Compound	Space group	Theory	Result
Ca3Ga2Sn2SiO12	I41/acd	r²SCAN	average electron effective mass 0.38 m_e
HfNiRuAl	No. 216	r²SCAN	density of states at the Fermi energy including spin-orbit interaction 0.57 per eV per atom; atomisation energy per atom including spin-orbit effects 5.76 eV atom⁻¹
Pd₂TaIn	No. 123	r²SCAN	indium 5p occupation number per atom 2.2; In 5p-band center vs. E_F (occupied states) -4.15 eV
ScSn	No. 63	r²SCAN	worst-axis ρ_0λ 35.2 ×10⁻¹⁶ Ω m²
Nb₄MoIr₅	No. 123	r²SCAN	worst-axis ρ_0λ 8.84 ×10⁻¹⁶ Ω m²
AgInGeSe₄	No. 82	r²SCAN+rVV10	bulk modulus K 32 GPa
AgCuFeF₆	No. 15	r²SCAN+U	elastic stiffness constant C44 15.1 GPa; elastic stiffness constant C55 14.4 GPa; elastic stiffness constant C66 17.9 GPa; elastic stiffness constant C15 4.4 GPa; elastic stiffness constant C25 -8.9 GPa; elastic stiffness constant C35 -0.1 GPa
Pb₂Hg₄O(NO₃)₆	No. 227	r²SCAN	mean atomic volume 15.1 Å^3/atom